Simulation summary

compound	method	remark	reaction threshold energy from thermochemistry at 0 K [eV]
polar dissociation of an isolated ZrFCl2 molecule to ZrFCl⁺ and Cl⁻ by electron impact	ωB97M-V//ωB97X-D3(BJ)	not checked against measurements	8.92
the gas-phase dissociative electron attachment e⁻ + CoCl2(AsH3) → CoCl(AsH3) + Cl⁻	B2GP-PLYP-D3(BJ)//ωB97X-D3(BJ)	not checked against measurements	-0.35